Computed values

When Ag2Ca2SiO5 in C2/m is calculated with DFT-r2SCAN, the calculated band-gap energy is 1.26 eV.
When K2SnTe5 (potassium tin telluride) in I4/mcm is calculated with DFT-r2SCAN, the calculated band-gap energy is 0.84 eV.